GaAl₂As₃ (gallium aluminum arsenide) [Cc, #9], (0 1 0) facet, outermost layer GaAlAs₂, subsurface Al₂As₂, from the bulk band edges / r²SCAN / ionization potential 5.47 eV
La3AlCrS7 [P21], (100) surface, ending in La over LaS2, from the bulk band edges / r²SCAN / ionization potential 2.99 eV
half-Heusler HfIrSb (1 0 0), outermost layer a half layer of Ir, subsurface HfSb, from the bulk band edges / r²SCAN / ionization potential 4.52 eV
BaTe₂O₆ (0 1 0) [Cmcm, #63], outermost layer Ba, subsurface O and 4 O, from the bulk band edges / HSE / ionization potential 3.87 eV
BiCuS2 [Pnma], (001) surface, ending in S over Cu, from the bulk band edges / r2SCAN+rVV10 / ionization potential 5.41 eV
PbZrF6 [Cmme], (001) surface, ending in Pb over 4 F, from the bulk band edges / r²SCAN / ionization potential 6.29 eV
Sr3MgPtO6 [R-3c], (10-11) surface, ending in O over SrMg, from the bulk band edges / HSE / ionization potential 4.83 eV
alpha-Zr₂O(PO₄)₂ (1 0 1̄), outermost layer ZrO₃, subsurface O, from the bulk band edges / HSE / ionization potential 8.19 eV
FeP3O11 [C2/c], (10-1) surface, ending in O over O, from the bulk band edges / HSE / ionization potential 10.69 eV
MgZnO₂ (magnesium zinc oxide) [P3m1, #156], (112̄0) facet, outermost layer MgZnO₂, subsurface MgZnO₂, from the bulk band edges / HSE / ionization potential 6.61 eV
Zn2(BO3)(OH) [P21], (001) surface, ending in H over O, from the bulk band edges / HSE / ionization potential 7.98 eV
Gd₂IrO₆ (gadolinium iridium oxide) [P2₁2₁2₁, #19], (1 2 0) facet, outermost layer a half layer of O, subsurface a half layer of O, O, IrO, O, Gd₂IrO₇ and Gd, from the bulk band edges / r²SCAN / ionization potential 6.19 eV
BaAg₂SnSe₂S₂ (1 0 0) [C2, #5], outermost layer Ag, subsurface SeS, from the bulk band edges / r2SCAN+rVV10 / ionization potential 4.65 eV
YSnF₇ (yttrium tin fluoride) [P2₁/c, #14], (1 0 1̄) facet, outermost layer YF₂, subsurface 3 F, from the bulk band edges / r²SCAN / ionization potential 9.68 eV
Ba₂Ca₂BiSbS (1 1 0) [I4mm, #107], outermost layer a half layer of Ca, subsurface Ba₂BiSbS, from the bulk band edges / r2SCAN+rVV10 / ionization potential 2.70 eV
Ba2TmNbO6 [Fm-3m], (100) surface, ending in O over 2 Ba, from the bulk band edges / r²SCAN (remark: 4f levels left out) / ionization potential 4.22 eV
SrCuScTe₂S (0 0 1) [Cmcm, #63], outermost layer a half layer of SrCuS, subsurface Te, from the bulk band edges / r²SCAN / ionization potential 4.07 eV
Ag₂FeSnS₄ (silver iron tin sulfide) [I4̄2m, #121], (0 0 1) facet, outermost layer a half layer of Ag, subsurface 2 S, pattern: 2 of 2 that end so, from the bulk band edges / r²SCAN / ionization potential 4.78 eV
C₆H₄CuN₅ (1 2 2) [P1̄, #2], outermost layer CuN, subsurface N, from the bulk band edges / r2SCAN+rVV10 / ionization potential 4.68 eV
Ba₂CaF₆ (barium calcium fluoride) [Immm, #71], (1 1 0) facet, outermost layer F, subsurface 2 F, from the bulk band edges / HSE / ionization potential 8.78 eV
Sn₄Se₃S (1 0 1̄) [Pm, #6], outermost layer Sn, subsurface Se and S, from the bulk band edges / HSE / ionization potential 5.03 eV
CdZn3Se4 [Amm2], (010) surface, ending in Se over 2 Zn, from the bulk band edges / r2SCAN+rVV10 / ionization potential 5.90 eV
Ho₇PtI₁₂ (holmium platinum iodide) [R3̄, #148], (101̄0) facet, outermost layer I, subsurface I, I, Ho, I, Ho, I, I, Ho and HoPt, from the bulk band edges / r2SCAN+rVV10 (remark: 4f levels left out) / ionization potential 3.71 eV
SnSb₂Te₄ (101̄10) [R3̄m, #166], outermost layer Te, subsurface Sb, from the bulk band edges / HSE / ionization potential 4.46 eV